Ta4Rh7Pt9 (P4/mmm) was studied in DFT (r2SCAN), where its density equals 17.74 g/cc, its energy above the convex hull of competing phases equals 34 meV per atom, its cohesion energy equals 6.64 eV/atom and its N(EF) equals 0.82 per eV per atom.

Zn6Sc5N9 (R-3m) was studied in DFT (r2SCAN), where its density equals 5.42 g/cc, its energy above the convex hull of competing phases equals 9 meV per atom and its cohesion energy equals 4.69 eV/atom.

Within DFT (r2SCAN), KNi2Si2F (I4/mmm) is found to have a density of 3.93 g/cc, an energy above the convex hull of competing phases of 480 meV per atom, a cohesion energy of 4.21 eV/atom and a N(EF) of 0.37 per eV per atom.

Within DFT (r2SCAN), TaGa2Al (P4/mmm) is found to have a density of 9.21 g/cc, an energy above the convex hull of competing phases of 240 meV per atom, a cohesion energy of 4.36 eV/atom and a N(EF) of 0.51 per eV per atom.

Within OFR2, Ti6TaZn3Ga18 (P4mm) is found to have a density of 7.58 g/cc and a N(EF) of 0.27 per eV per atom.

CrSn4O11 (P-1) was studied in r²SCAN+rVV10, where its density equals 5.68 g/cc, its energy above the convex hull of competing phases equals 93 meV per atom and its cohesion energy equals 4.86 eV/atom.

Within hybrid DFT (HSE06), BaTbCuSeS2 (Pnma) is found to have a density of 5.78 g/cc and an energy above the convex hull of competing phases of -3 meV per atom.

Within r²SCAN+rVV10, SnSe2 (I-42d) is found to have a density of 4.98 g/cc, an energy above the convex hull of competing phases of 65 meV per atom and a cohesion energy of 3.31 eV/atom. In the lab, SnSe2 (P-3m1) shows a cohesive energy of 3.03 eV per atom (heats of formation). In the lab, SnSe2 (trigonal, P-3m1) shows a density of 6.01 g/cm³.

AcThRh2 (Pmmn) was studied in DFT (r2SCAN), where its density equals 11.23 g/cc, its cohesion energy equals 5.93 eV/atom and its N(EF) equals 0.577 per eV per atom.

Re2O5F (P4/mmm) was studied in DFT (r2SCAN), where its density equals 7.22 g/cc, its energy above the convex hull of competing phases equals -23 meV per atom, its cohesion energy equals 5.63 eV/atom and its N(EF) equals 0.22 per eV per atom.

Hf3N4 (trihafnium tetranitride) (I-43m) was studied in DFT (r2SCAN), where its density equals 10.52 g/cc, its energy above the convex hull of competing phases equals 112 meV per atom and its cohesion energy equals 7.23 eV/atom. Experiment gives Hf3N4 (cubic (c-Hf3N4), I-43d) a density of 13.06 g/cm³.

Within r²SCAN+rVV10, Tl4Hf5O12 (P-3) is found to have a density of 9.57 g/cc, an energy above the convex hull of competing phases of 126 meV per atom and a cohesion energy of 6.50 eV/atom.

MgNi2P2 (I4/mmm) was studied in DFT (r2SCAN), where its density equals 5.16 g/cc, its energy above the convex hull of competing phases equals 22 meV per atom, its cohesion energy equals 4.15 eV/atom and its N(EF) equals 0.41 per eV per atom.

Within DFT (r2SCAN), SrSiBH (P3m1) is found to have a density of 3.65 g/cc, an energy above the convex hull of competing phases of 216 meV per atom and a cohesion energy of 4.03 eV/atom.

Ta7V3O20 (Cmmm) was studied in DFT (r2SCAN), where its density equals 8.35 g/cc, its energy above the convex hull of competing phases equals 14 meV per atom and its cohesion energy equals 7.17 eV/atom.

Hf2BTe2 (P-3m1) (without spin polarization) was studied in r²SCAN+rVV10, where its density equals 9.26 g/cc, its cohesion energy equals 5.72 eV/atom and its N(EF) equals 0.237 per eV per atom.

Within DFT (r2SCAN), Ta2Cr3Os (P63/mmc) is found to have a density of 13.77 g/cc, an energy above the convex hull of competing phases of 143 meV per atom, a cohesion energy of 5.81 eV/atom and a N(EF) of 0.97 per eV per atom.

Within DFT (r2SCAN), Ca2Ni8CSb4 (I-42m) (without spin polarization) is found to have a density of 7.13 g/cc, a cohesion energy of 4.14 eV/atom and a N(EF) of 0.422 per eV per atom.

CsLi3Ba4As3 (P-6m2) was studied in r²SCAN+rVV10, where its density equals 3.88 g/cc, its energy above the convex hull of competing phases equals 18 meV per atom, its cohesion energy equals 3.11 eV/atom and its N(EF) equals 0.20 per eV per atom.

La4IrCu2Si3HBr (R3m) was studied in DFT (r2SCAN), where its density equals 6.65 g/cc, its cohesion energy equals 4.95 eV/atom and its N(EF) equals 0.417 per eV per atom.

Rb3Sc2AlF12 (P-1) was studied in DFT (r2SCAN), where its density equals 3.55 g/cc, its energy above the convex hull of competing phases equals 14 meV per atom and its cohesion energy equals 5.15 eV/atom.

HgBe7Te8 (C2) was studied in DFT (r2SCAN), where its density equals 5.56 g/cc, its energy above the convex hull of competing phases equals 22 meV per atom and its cohesion energy equals 3.24 eV/atom.

CsSc18C9 (P-31m) was studied in DFT (r2SCAN), where its density equals 2.81 g/cc, its energy above the convex hull of competing phases equals 80 meV per atom, its cohesion energy equals 5.54 eV/atom and its N(EF) equals 0.58 per eV per atom.

ordered In0.5Ga0.5O (R-3m) was studied in DFT (r2SCAN), where its density equals 7.12 g/cc, its energy above the convex hull of competing phases equals 49 meV per atom, its cohesion energy equals 4.37 eV/atom and its N(EF) equals 0.02 per eV per atom.

Ti5Si3O (P63/mcm) was studied in DFT (r2SCAN), where its density equals 4.64 g/cc, its energy above the convex hull of competing phases equals -54 meV per atom, its cohesion energy equals 5.79 eV/atom and its N(EF) equals 0.53 per eV per atom.

Within r²SCAN+rVV10, CdZn2Sn3N6 (C2) is found to have a density of 6.73 g/cc, an energy above the convex hull of competing phases of 43 meV per atom and a cohesion energy of 3.70 eV/atom.

Within r²SCAN+rVV10, Cs2GaAlTe4 (I-42m) is found to have a density of 4.96 g/cc, an energy above the convex hull of competing phases of 28 meV per atom and a cohesion energy of 3.21 eV/atom.

Pa3GeSe2 (Immm) was studied in r²SCAN+D4, where its density equals 10.71 g/cc, its energy above the convex hull of competing phases equals 8 meV per atom and its N(EF) equals 1.22 per eV per atom.

cubic SrVO3 (Pm-3m) was studied in DFT (r2SCAN), where its density equals 5.47 g/cc, its cohesion energy equals 6.02 eV/atom and its N(EF) equals 0.275 per eV per atom.

Within DFT (r2SCAN), Sr3Al2Si3O12 (Ia-3d) is found to have a density of 4.39 g/cc, an energy above the convex hull of competing phases of 82 meV per atom and a cohesion energy of 6.24 eV/atom.

Co3Ge2Sb (P6/mmm) was studied in DFT (r2SCAN), where its density equals 8.62 g/cc, its energy above the convex hull of competing phases equals 12 meV per atom, its cohesion energy equals 4.17 eV/atom and its N(EF) equals 0.30 per eV per atom.

MgC2O4 (anhydrous magnesium oxalate) (P21/c) was studied in DFT (r2SCAN), where its density equals 2.65 g/cc, its energy above the convex hull of competing phases equals 95 meV per atom and its cohesion energy equals 5.80 eV/atom.